First-principles data

formula; symmetry; theory; E_f [eV per atom]
gallium aluminum nitride (GaAl5N6); P31m, no. 157; DFT-PBE; -1.25